DFT results

Crystal & Case & Theory & Remark & Δn$_s$ in the atomic sphere relative to the same atom without the defect \\
\hline
amorphous In$_2$O$_3$ & In atom (with a share of the trapped electrons; neighbours O at 2.15, 2.20, 2.22, 2.32 and 2.48 Å; nearest metal In at 2.82 Å; 3.98 Å from the defect) at interstitial H (charge -1; as a hydroxyl; nearest metals In at 2.5 Å, In at 2.6 Å, In at 2.7 Å, In at 2.8 Å and In at 2.9 Å) & r2SCAN & a learned potential made the glass; it may ionize in a larger cell; metals trap two of the electrons, and in HSE06 such forms are almost never as stable as charge +1; includes a lasting rearrangement of the glass & 0.08 \\
a-InGaZnO (In:Ga:Zn = 1:3:2) & In atom (with a share of the trapped electrons; neighbours O at 2.08, 2.16, 2.24 and 2.35 Å; nearest metal Ga at 2.70 Å; 2.13 Å from the defect) at an O vacancy with one H 3.8 Å away (charge -1; as H on metal; the missing O was bonded to 3 Ga; the metals nearest to the vacant site are Ga at 1.4 Å, In at 2.1 Å, Zn at 2.4 Å, Ga at 3.3 Å and Ga at 3.4 Å) & r2SCAN & a learned potential made the glass; metals trap two of the electrons, and in HSE06 such forms are almost never as stable as charge +1 & 0.13 \\
a-InGaZnO (In:Ga:Zn = 3:1:1) & In atom (with a share of the trapped electrons; neighbours O at 2.17, 2.18 and 2.19 Å; nearest metal Zn at 3.01 Å; 1.89 Å from the defect) at an O vacancy with one H 2.7 Å away (charge -1; as H on metal; the missing O was bonded to 4 In; the metals nearest to the vacant site are In at 1.9 Å, In at 2.3 Å, In at 2.6 Å, In at 2.7 Å and In at 2.8 Å) & r2SCAN & a learned potential made the glass; it may ionize in a larger cell; metals trap two of the electrons, and in HSE06 such forms are almost never as stable as charge +1 & 0.18 \\
indium gallium oxide (amorphous, 3 In per 1 Ga) & In atom (with a share of the trapped electrons; neighbours O at 2.23, 2.27, 2.32, 2.35 and 2.39 Å; nearest metal In at 2.86 Å; 1.78 Å from the defect) at an O vacancy with one H 3.2 Å away (charge -1; as H on metal; the missing O was bonded to 4 In; the metals nearest to the vacant site are In at 1.8 Å, In at 1.8 Å, In at 2.4 Å, In at 3.8 Å and In at 3.8 Å) & r2SCAN & a learned potential made the glass; metals trap two of the electrons, and in HSE06 such forms are almost never as stable as charge +1 & 0.11 \\
amorphous In-Ga-Zn oxide (In:Ga:Zn = 1:4:1) & In atom (with a share of the trapped electrons; neighbours O at 2.14, 2.23, 2.42 and 2.47 Å; nearest metal Zn at 2.71 Å; 4.24 Å from the defect) at interstitial H (charge -1; as a hydroxyl; nearest metals Ga at 2.4 Å, Zn at 2.5 Å, Ga at 2.8 Å, In at 2.8 Å and Zn at 3.0 Å) & r2SCAN & a learned potential made the glass; metals trap two of the electrons, and in HSE06 such forms are almost never as stable as charge +1 & 0.26 \\
amorphous In-Zn oxide (In:Zn = 1:2) & Zn atom (with a share of the trapped electrons; neighbours O at 1.88 and 1.95 Å; nearest metal Zn at 2.44 Å; 2.88 Å from the defect) at an O vacancy holding one H (charge -1; as H on metal; the missing O was bonded to 4 Zn; nearest metals Zn at 1.8 Å, Zn at 1.8 Å, Zn at 2.0 Å, Zn at 2.1 Å and Zn at 2.9 Å) & r2SCAN & a learned potential made the glass; it may ionize in a larger cell; metals trap two of the electrons, and in HSE06 such forms are almost never as stable as charge +1 & 0.19 \\
amorphous Ga-Zn oxide (Ga:Zn = 5:1) & Ga atom (with a share of the trapped electrons; neighbours O at 1.92, 1.94 and 1.97 Å; nearest metal Ga at 2.48 Å; 1.56 Å from the defect) at an O vacancy with one H 2.9 Å away (charge -1; as H on metal; the missing O was bonded to 3 Ga; the metals nearest to the vacant site are Ga at 1.6 Å, Ga at 1.6 Å, Ga at 2.1 Å, Ga at 3.4 Å and Ga at 3.4 Å) & r2SCAN & a learned potential made the glass; metals trap two of the electrons & 0.14 \\
a-InGaZnO (In:Ga:Zn = 3:2:1) & In atom (with a share of the trapped electrons; neighbours O at 2.06, 2.20, 2.25, 2.26 and 2.42 Å; nearest metal In at 2.93 Å; 3.33 Å from the defect) at an O vacancy holding one H (charge -1; as H on metal; the missing O was bonded to 2 In and 1 Ga; nearest metals Ga at 1.9 Å, In at 2.3 Å, In at 2.3 Å, In at 3.3 Å and In at 3.5 Å) & r2SCAN & a learned potential made the glass; it may ionize in a larger cell; metals trap two of the electrons, and in HSE06 such forms are almost never as stable as charge +1 & 0.05 \\
a-InGaZnO (In:Ga:Zn = 2:3:1) & In atom (with a share of the trapped electrons; neighbours O at 2.17, 2.21, 2.22, 2.23 and 2.30 Å; nearest metal Ga at 2.84 Å; 1.88 Å from the defect) at an O vacancy (charge 0; the missing O was bonded to 1 In and 2 Ga; nearest metals Ga at 1.5 Å, In at 1.9 Å, Ga at 2.4 Å, Ga at 3.3 Å and Ga at 3.7 Å) & r2SCAN & a learned potential made the glass & 0.05 \\
gallium zinc oxide (amorphous, 1 Ga per 1 Zn) & Zn atom (with a share of the trapped electrons; neighbours O at 1.92, 2.04 and 2.37 Å; nearest metal Ga at 2.51 Å; 3.38 Å from the defect) at interstitial H (charge -1; as a hydroxyl; nearest metals Zn at 2.5 Å, Ga at 2.5 Å, Zn at 2.5 Å, Ga at 2.6 Å and Ga at 3.0 Å) & r2SCAN & a learned potential made the glass; metals trap two of the electrons; includes a lasting rearrangement of the glass & 0.12 \\
gallium zinc oxide (amorphous, 1 Ga per 5 Zn) & Ga atom (with a share of the trapped electrons; neighbours O at 1.84, 1.86 and 1.95 Å; nearest metal Ga at 2.41 Å; 2.73 Å from the defect) at interstitial H (charge -1; as a hydroxyl; nearest metals Ga at 2.3 Å, Zn at 2.6 Å, Zn at 2.7 Å, Ga at 2.7 Å and Ga at 3.4 Å) & r2SCAN & a learned potential made the glass; metals trap two of the electrons, and in HSE06 such forms are almost never as stable as charge +1 & 0.10 \\
a-InGaZnO (In:Ga:Zn = 5:1:3) & In atom (with a share of the trapped electrons; neighbours O at 2.14, 2.17, 2.23 and 2.30 Å; nearest metal In at 2.92 Å; 1.81 Å from the defect) at an O vacancy holding one H (charge -1; as H on metal; the missing O was bonded to 4 In; nearest metals In at 1.8 Å, In at 1.9 Å, In at 2.1 Å, In at 2.8 Å and Ga at 3.7 Å) & r2SCAN & a learned potential made the glass; it may ionize in a larger cell; metals trap two of the electrons, and in HSE06 such forms are almost never as stable as charge +1 & 0.12 \\
amorphous In-Ga oxide (In:Ga = 1:1) & In atom (with a share of the trapped electrons; neighbours O at 2.17, 2.18, 2.18 and 2.24 Å; nearest metal Ga at 3.09 Å; 1.96 Å from the defect) at an O vacancy (charge 0; the missing O was bonded to 3 In and 1 Ga; nearest metals Ga at 1.5 Å, In at 2.0 Å, In at 2.4 Å, In at 2.5 Å and Ga at 3.5 Å) & r2SCAN & a learned potential made the glass & 0.10 \\
a-InGaZnO (In:Ga:Zn = 2:1:2) & In atom (with a share of the trapped electrons; neighbours O at 2.06, 2.22, 2.22 and 2.25 Å; nearest metal In at 2.84 Å; 2.06 Å from the defect) at an O vacancy with one H 2.9 Å away (charge -1; as H on metal; the missing O was bonded to 2 Ga and 1 Zn; the metals nearest to the vacant site are In at 2.1 Å, In at 2.1 Å, Zn at 2.2 Å, Zn at 3.3 Å and Ga at 3.4 Å) & r2SCAN & a learned potential made the glass; it may ionize in a larger cell; metals trap two of the electrons, and in HSE06 such forms are almost never as stable as charge +1; includes a lasting rearrangement of the glass & 0.11 \\
reduced-density amorphous InGaZnO$_4$ (ρ = 5.24 g cm⁻³) & Zn atom (with a share of the trapped electrons; neighbours O at 1.94, 1.97 and 2.12 Å; nearest metal Ga at 2.47 Å; 1.73 Å from the defect) at an O vacancy holding one H (charge -1; as H on metal; the missing O was bonded to 1 In, 1 Ga and 1 Zn; nearest metals Ga at 1.5 Å, Zn at 1.7 Å, In at 2.3 Å, Zn at 3.0 Å and Zn at 3.3 Å) & r2SCAN & a learned potential made the glass; it may ionize in a larger cell; metals trap two of the electrons, and in HSE06 such forms are almost never as stable as charge +1 & 0.07 \\
amorphous In-Ga-Zn oxide (In:Ga:Zn = 4:1:1) & In atom (with a share of the trapped electrons; neighbours O at 2.12, 2.15 and 2.21 Å; nearest metal In at 2.99 Å; 1.71 Å from the defect) at an O vacancy with one H 4.0 Å away (charge -1; as H on metal; the missing O was bonded to 4 In; the metals nearest to the vacant site are In at 1.7 Å, In at 1.9 Å, In at 2.0 Å, Zn at 3.7 Å and Ga at 3.8 Å) & r2SCAN & a learned potential made the glass; metals trap two of the electrons, and in HSE06 such forms are almost never as stable as charge +1 & 0.16 \\
a-InGaZnO (In:Ga:Zn = 2:1:3) & In atom (with a share of the trapped electrons; neighbours O at 2.08, 2.22, 2.26, 2.45 and 2.46 Å; nearest metal Zn at 2.58 Å; 4.91 Å from the defect) at interstitial H (charge -1; as a hydroxyl; nearest metals Zn at 2.4 Å, Ga at 2.4 Å, Zn at 2.4 Å, Zn at 2.7 Å and Ga at 3.1 Å) & r2SCAN & a learned potential made the glass; it may ionize in a larger cell; metals trap two of the electrons, and in HSE06 such forms are almost never as stable as charge +1 & 0.14 \\
a-InGaZnO (In:Ga:Zn = 3:1:2) & In atom (with a share of the trapped electrons; neighbours O at 2.15, 2.21, 2.24, 2.28 and 2.40 Å; nearest metal In at 2.78 Å; 2.86 Å from the defect) at interstitial H (charge -1; as a hydroxyl; nearest metals Ga at 2.3 Å, Zn at 2.5 Å, In at 2.6 Å, In at 2.8 Å and Zn at 2.8 Å) & r2SCAN & a learned potential made the glass; it may ionize in a larger cell; metals trap two of the electrons, and in HSE06 such forms are almost never as stable as charge +1 & 0.07 \\
indium gallium oxide (amorphous, 1 In per 2 Ga) & Ga atom (with a share of the trapped electrons; neighbours O at 1.84, 1.89 and 2.00 Å; nearest metal Ga at 2.47 Å; 1.57 Å from the defect) at an O vacancy (charge 0; the missing O was bonded to 2 Ga; nearest metals Ga at 1.6 Å, Ga at 1.7 Å, Ga at 2.6 Å, In at 3.3 Å and In at 3.5 Å) & r2SCAN & a learned potential made the glass & 0.08 \\
indium gallium oxide (amorphous, 2 In per 1 Ga) & In atom (with a share of the trapped electrons; neighbours O at 2.07, 2.12 and 2.22 Å; nearest metal In at 2.86 Å; 3.28 Å from the defect) at interstitial H (charge -1; as a hydroxyl; nearest metals In at 2.6 Å, In at 2.6 Å, In at 2.8 Å, In at 2.9 Å and In at 3.3 Å) & r2SCAN & a learned potential made the glass; metals trap two of the electrons, and in HSE06 such forms are almost never as stable as charge +1 & 0.12 \\
a-InGaZnO (In:Ga:Zn = 1:1:4) & In atom (with a share of the trapped electrons; neighbours O at 2.11, 2.12 and 2.12 Å; nearest metal In at 2.80 Å; 1.77 Å from the defect) at an O vacancy with one H 3.6 Å away (charge -1; as H on metal; the missing O was bonded to 2 In and 2 Zn; the metals nearest to the vacant site are In at 1.8 Å, In at 2.1 Å, Zn at 2.3 Å, Zn at 2.4 Å and In at 3.5 Å) & r2SCAN & a learned potential made the glass; it may ionize in a larger cell; metals trap two of the electrons, and in HSE06 such forms are almost never as stable as charge +1 & 0.14 \\
amorphous Ga2O3 & Ga atom (with a share of the trapped electrons; neighbours O at 1.88, 2.01, 2.04 and 2.34 Å; nearest metal Ga at 2.64 Å; 1.67 Å from the defect) at an O vacancy (charge 0; the missing O was bonded to 3 Ga; nearest metals Ga at 1.7 Å, Ga at 1.7 Å, Ga at 2.1 Å, Ga at 3.1 Å and Ga at 3.2 Å) & r2SCAN & a learned potential made the glass & 0.17 \\
indium zinc oxide (amorphous, 1 In per 5 Zn) & Zn atom (with a share of the trapped electrons; neighbours O at 1.93, 1.98 and 2.07 Å; nearest metal Zn at 2.43 Å; 1.5 Å from the defect) at an O vacancy (charge 0; the missing O was bonded to 1 In and 3 Zn; nearest metals Zn at 1.3 Å, Zn at 1.5 Å, Zn at 2.1 Å, In at 2.6 Å and In at 3.4 Å) & r2SCAN & a learned potential made the glass; includes a lasting rearrangement of the glass & 0.06 \\
a-InGaZnO (In:Ga:Zn = 1:3:6) & Ga atom (with a share of the trapped electrons; neighbours O at 1.88, 1.90 and 1.94 Å; nearest metal Zn at 2.53 Å; 1.61 Å from the defect) at an O vacancy (charge 0; the missing O was bonded to 1 Ga and 3 Zn; nearest metals Ga at 1.6 Å, Zn at 1.6 Å, Zn at 2.1 Å, Zn at 2.4 Å and Ga at 3.4 Å) & r2SCAN & a learned potential made the glass & 0.09 \\